First-principles data

RPA@r2SCAN predicts that intermetallic NiAgAl2 (Imm2) has a ΔH_f of -0.17 eV per atom. LAK predicts that Sr3AsClBr2 (P4/mmm) ((001) biaxial strain, ε = +0.5%) has a hole conductivity effective mass (directional harmonic mean) of 0.453 m_e, a strain energy E_s of 0.336 meV atom⁻¹ and a mean in-plane stress (negative in compression) of 0.454 GPa. HSE06 predicts that GaBr2 (gallium bromide) (Cm) has a theoretical min. direct gap of 3.862 eV. PBEsol predicts that rocksalt YAs has a mass density of 5.723 g/cm^3, an average nearest-neighbor distance ⟨d_NN⟩ of 2.875 Å, a unit-cell parameter a of 5.750 Å and a mean distance d_avg of the 6 nearest atoms from the Y site of 2.875 Å. Experimentally, it has a density of 5.59 g/cm³ (cubic) and a = 5.796 Å (NaCl structure). PBEsol predicts that SrSbO3 (C2/m) (remark: without LO-TO splitting) has a highest phonon wavenumber at q = 0 (without LO–TO splitting) of 586 1/cm. MACE-MPA-0 (machine-learned potential) gives Hg4S3Se (P-4m2) a G_H of 13.92 GPa, a Hill-averaged Young's modulus of 37.94 GPa, a c11 of 70.97 GPa, a c12 of 24.60 GPa, a c13 of 41.45 GPa and a c33 of 57.79 GPa. OFR2 predicts that intermetallic Mn4Co3Ni (P4/mmm) has a mean density of states in a window of roughly ±0.2 eV centred on E_F of 0.705 states/eV per atom, a DOS spin polarization near E_F of 73.05 % and a maximum atom-resolved spin moment of 3.319 Bohr magnetons. PBEsol predicts that intermetallic Fe3Co2Al3 (R3m) (under an applied pressure of 9 GPa) has a unit-cell parameter a of 3.920 Å, a c lattice constant of 19.27 Å, a mass density of 7.118 g/cm^3, an average nearest-neighbor distance ⟨d_NN⟩ of 2.378 Å, a min. Al–1NN distance of 2.368 Å and a longest Al bond length in the first coordination shell of 2.777 Å. PBEsol predicts that HfNb2Cr2N5 (Imm2) has a volume of 10.0 A^3/atom. SOGGA11-X predicts that CuAgSiSSe2 (P21) has an optical absorption threshold at 10 per micron of 4.600 eV, a reflectance R at λ = 589 nm of 17.44 %, a n at 589 nm of 2.434, an imaginary refractive index (589 nm) of 0.000, a n at 193 nm of 2.964 and an imaginary refractive index (193 nm) of 1.434. rVV10 gives C10H8N2S2 (P21/c) a hole conductivity effective mass (directional harmonic mean) of 1.239 m_e. PBEsol gives InBiV2O8 (indium bismuth vanadium oxide) (I-4) an electron band mass of 1.26 m_e. PBEsol gives intermetallic TaPt6Pb (Amm2) ((100) biaxial strain, ε = +1%) a mean density of states in a window of roughly ±0.4 eV centred on E_F of 0.527 states/eV per atom, a strain energy E_s of 2.420 meV atom⁻¹ and a mean in-plane stress (negative in compression) of 2.333 GPa. PBEsol gives Hg2CdSn2S5 (mercury cadmium tin sulfide) (R3m) a ΔH_f of -0.32 eV per atom. SCAN+rVV10 gives Sr2CdZnO2S2 (P3m1) a hole conductivity effective mass (directional harmonic mean) of 0.615 m_e. PBEsol gives LaCmBr3Cl3 (P-6) (-3% uniaxial strain parallel to [11-20]) a volume of 26.5 A^3/atom.